Task: estimate the MACE-MPA-0 (machine-learned potential) result for RhCuAl4 [I422] (+2% uniaxial strain along [110]).
Answer: mean atomic volume 15.4 Å^3/atom